Compound & Space group & System & Functional & Remark & Result \\
\hline
luzonite Ga0.75Al0.25As & No. 215 & strontium replacing aluminum, an ordered alloy, with the pure elements as reservoirs & r2SCAN with HSE06 band edges & a lower state may be missing; not converged with the cell's size; not checked against measurements & defect formation energy with EF halfway between the VBM and CBM 1.39 eV; ground-state defect charge for EF − EV = Eg/2 -1 e \\
cubic ordered Mg0.125Zn0.875Se & No. 216 & iron interstitial defect, an ordered alloy, with the pure elements as reservoirs & HSE06 & a lower state may be missing; a hybrid suits this metal reservoir poorly; not checked against measurements & defect formation energy with EF halfway between the VBM and CBM 1.56 eV; ground-state defect charge for EF − EV = Eg/2 2 e; defect formation energy at the valence band maximum (q = +2) -0.94 eV; defect formation energy at the valence band maximum (q = +1) 0.35 eV \\
zinc-blende InSb & F-43m & Cd on In's site, with the pure elements as reservoirs & r2SCAN+rVV10 with HSE06 band edges & an unsure finite-size correction; not checked against measurements & defect formation energy with EF halfway between the VBM and CBM 0.64 eV; ground-state defect charge for EF − EV = Eg/2 -1 e \\
monoclinic WO3 (tungsten trioxide) & No. 14 & rhodium replacing tungsten, with the pure elements as reservoirs & rev-vdW-DF2 with HSE06 band edges & not checked against measurements & defect formation energy with EF halfway between the VBM and CBM 8.30 eV; ground-state defect charge for EF − EV = Eg/2 -1 e \\
cubic zinc sulfide & - & phosphorus replacing sulfur, with the pure elements as reservoirs & r2SCAN with HSE06 band edges & not checked against measurements & defect formation energy with EF halfway between the VBM and CBM 2.01 eV; ground-state defect charge for EF − EV = Eg/2 -1 e \\
alpha-As2Te3 & C2/m & K on As's site, on the 4i site with 3 Te neighbours at a mean 2.67 Å, with the pure elements as reservoirs & rev-vdW-DF2 with HSE06 band edges & a lower state may be missing; not checked against measurements & defect formation energy with EF halfway between the VBM and CBM -0.81 eV; ground-state defect charge for EF − EV = Eg/2 -2 e \\
InAl3As4 & P-43m & Ge on Al's site, an ordered alloy, with the pure elements as reservoirs & HSE06 & not checked against measurements & defect formation energy with EF halfway between the VBM and CBM 1.57 eV; ground-state defect charge for EF − EV = Eg/2 1 e; defect formation energy at the valence band maximum (q = +1) 0.50 eV; defect formation energy at the valence band maximum (q = 0) 2.19 eV; defect formation energy at the valence band maximum (q = -1) 4.19 eV \\
rhombohedral barium titanate & - & lanthanum replacing barium, with the pure elements as reservoirs & rev-vdW-DF2 with HSE06 band edges & not checked against measurements & defect formation energy with EF halfway between the VBM and CBM -2.14 eV; ground-state defect charge for EF − EV = Eg/2 1 e \\